First-principles data

Q: What does GAM give for Lu substituting for Ta in wolframite-type ScTaO4 (P2/c) (12.5% Lu)?
A: The net spin magnetisation per cell is 2 μ_B and the max. atomic spin moment ms is 0.553 μ_B.

Task: estimate the GGA-PBEsol result for a K atom occupying a La lattice site (site 1 of 2) in cubic La2O3 (1 in every 16 substituted) (remark: doubtful: the moment doesn't fit the electron count, so bands are partly filled on this k-mesh).
Answer: net spin magnetisation per cell 1.548 μ_B and max. atomic spin moment ms 0.104 μ_B

Task: estimate the r²SCAN result for a Se atom occupying a N lattice site in AgBC4N4 (P-43m) (1 in every 16 substituted).
Answer: net spin magnetisation per cell 1 μ_B and max. atomic spin moment ms 0.406 μ_B

Task: estimate the DFT-LDA result for a neutral Fr monovacancy in Fr2AgInCl6 (Fm-3m) (periodic cell with 40 atoms) (remark: doubtful).
Answer: net spin magnetisation per cell 0.997 μ_B

Q: What does r²SCAN give for an I atom occupying a Te lattice site in Ag2ZnSiTe4 (I-4) (1 in every 20 substituted)?
A: The net spin magnetisation per cell is 1 μ_B and the max. atomic spin moment ms is 0.294 μ_B.

Task: estimate the GGA-PBEsol result for a Fe atom occupying a Pt lattice site in CsHPtF6 (C2) (1 in every 4 substituted).
Answer: net spin magnetisation per cell 4 μ_B and max. atomic spin moment ms 2.999 μ_B

Task: estimate the HSE result for a neutral N interstitial in CaNi8 (I4/mmm) (27-atom cell).
Answer: net spin magnetisation per cell 16.7 μ_B and max. atomic spin moment ms 0.936 μ_B

Task: estimate the r²SCAN result for an Ag atom occupying a Mn lattice site in SrCaMnSe3 (Cmcm) (1 in every 6 substituted) (remark: not the ground state).
Answer: net spin magnetisation per cell 24 μ_B and max. atomic spin moment ms 4.284 μ_B

Q: What does GGA-PBEsol give for an Al atom occupying a Si lattice site in KEuSiS4 (P21/m) (1 in every 4 substituted) (remark: doubtful)?
A: The net spin magnetisation per cell is 26.48 μ_B.

Task: estimate the GGA-PBEsol result for an Au atom occupying a Sn lattice site in rutile SnO2 (1 in every 8 substituted) (remark: doubtful).
Answer: net spin magnetisation per cell 0.469 μ_B and max. atomic spin moment ms 0.185 μ_B

Task: estimate the optPBE-vdW result for neutral antisite Cr on the Li sublattice in a sheet of LiCrBr4 (periodic cell with 36 atoms).
Answer: net spin magnetisation per cell 23 μ_B and max. atomic spin moment ms 3.584 μ_B

Task: estimate the GGA-PBEsol result for a neutral H monovacancy in Li4HF3 (Pm-3m) (periodic cell with 32 atoms).
Answer: net spin magnetisation per cell 0.999 μ_B and max. atomic spin moment ms 0.017 μ_B

Task: estimate the GGA-PBEsol result for an As atom occupying a S lattice site (site 4 of 4) in RbSbS2 (P-1) (1 in every 16 substituted).
Answer: net spin magnetisation per cell 1 μ_B

Q: What does GGA-PBEsol give for F substituting for O (3-fold site) in CoSO4 (Pnma) (1 in 32) (remark: not the ground state)?
A: The net spin magnetisation per cell is 23 μ_B and the max. atomic spin moment ms is 2.496 μ_B.

Q: What does r²SCAN+rVV10 give for an I atom occupying a Se lattice site (site 2 of 3) in monoclinic As2Se3 (P21/c) (1 in every 24 substituted)?
A: The net spin magnetisation per cell is 1 μ_B and the max. atomic spin moment ms is 0.331 μ_B.

Q: What does GGA-PBEsol give for a Bi atom occupying a Te lattice site (next to 3 Ca, 1 Pb and 2 Sr) in SrCa2PbTe4 (P2/m) (1 in every 16 substituted) (remark: doubtful)?
A: The net spin magnetisation per cell is 0.146 μ_B and the max. atomic spin moment ms is 0.041 μ_B.